compound & symmetry & case & theory & volume [Å³ per atom] \\
\hline
Hf8Zr4CN7 & R3m & no spin & DFT-r2SCAN & 14.2 \\
LaRuGe3 & I4mm & - & DFT-r2SCAN & 19.9 \\